Computed values

| Formula | Space group | Method | Result |
|---|---|---|---|
| orthorhombic GaIn2Au3 | Cmcm | r²SCAN | shortest Au–Ga bond length 2.64 Å; shortest Au–In bond length 2.84 Å |
| Li2AgCuF6 | P21/c | r²SCAN+U | shortest Cu–F bond length 1.91 Å; shortest Li–F bond length 1.91 Å; shortest Ag–F bond length 2.09 Å |